Computed values

- CCHCHCHC(C)CC* → CCHCHCHCC* + C2* on Mo(321): optB88-vdW//rev-vdW-DF2 (remark: not checked against measurements) reaction energy at infinite separation of the adsorbed species -0.79 eV
- clean (0001) surface of ruthenium, reaction triazole → C2H2N3* + H* (by C-H scission; triazole = 1,2,4-triazole), 1.01 nm² cell: rev-vdW-DF2//r²SCAN+rVV10 (remark: not checked against measurements) ΔE_rxn (separated reactants → adsorbed products, surface annealed) -2.05 eV